Simulation summary

When an oxygen vacancy defect (Vac_O) in AlBa2NbO6 [Fm-3m, no. 225] is calculated with DFT-HSE06, the (2+/+) defect level above the top of the valence band is 3.23 eV, the (2+/+) defect level below the bottom of the conduction band is 1.26 eV, the (+/0) defect level above the top of the valence band is 3.71 eV, the (+/0) defect level below the bottom of the conduction band is 0.77 eV, the (0/−) defect level above the top of the valence band is 4.28 eV and the (0/−) defect level below the bottom of the conduction band is 0.20 eV. When a selenium vacancy defect (Vac_Se) in GaSe [C2/m, no. 12] (Wyckoff 4i, x = 0.34, y = 0, z = 0.94, growth conditions giving the defect its lowest formation energy) is calculated with r²SCAN+rVV10 with HSE06 band edges (remark: further charges may be stable), the ΔEf(q = +2) with the Fermi energy at the VBM is 1.43 eV, the ΔEf(q = +1) with the Fermi energy at the VBM is 1.62 eV, the ΔEf(q = 0) with the Fermi energy at the VBM is 1.60 eV, the ΔEf(q = -1) with the Fermi energy at the VBM is 3.11 eV, the ΔEf(q = -2) with the Fermi energy at the VBM is 4.86 eV and the ΔEf(q = -3) with the Fermi energy at the VBM is 7.65 eV. When the (20-1) face of GeInS3 [C2/m, no. 12] (S termination above InS, from the bulk band edges) is calculated with r²SCAN+rVV10, the VBM depth below vacuum is 5.74 eV. When the (0001) face of Mg2MnS8Ti3 [R-3m, no. 166] (half a layer of Mn termination above Mg) is calculated with DFT-r2SCAN, the magnetization integrated within the sphere around each topmost Mn atom is 3.73 Bohr magnetons. When La on Zr's site next to N on O's site in monoclinic ZrO2 [P21/c] is calculated with PBE0 (remark: the host may rearrange around La_Zr–N_O(+6); La_Zr–N_O(+6) may not be converged; the host may rearrange around La_Zr–N_O(+5); La_Zr–N_O(+5) may not be converged), the (6+/5+) defect level above the top of the valence band is 0.61 eV. We ran DFT-r2SCAN on the (001) surface of SrFe2P2 [I4/mmm] (ending in half a plane of Sr over P) and found that its E_surf is 0.85 J/m2. We ran r²SCAN+rVV10 on the (10-1) face of ClCuH3O3Zn [P21/m, no. 11] (Zn termination above Cl) and found that its outward shift δz of outer Zn atoms with respect to mid-slab is -0.73 Å. We ran r²SCAN with HSE06 band edges on potassium at the barium position (K_Ba) in cubic BaF2 (remark: further charges may be stable) and found that its zero-phonon energy for electron capture at a centre of charge 0 is 6.31 eV, its Franck–Condon relaxation energy on electron trapping by the 0 charge state is 2.93 eV, its mean energy of the phonons coupled to electron capture by a center of charge 0 is 42 meV, its Huang–Rhys factor S (lower bound, electron capture, q = 0) is 69.6, its classical barrier for nonradiative electron capture in the 0 charge state is 0.98 eV and its emission peak energy for radiative electron capture in charge state 0 is 3.38 eV.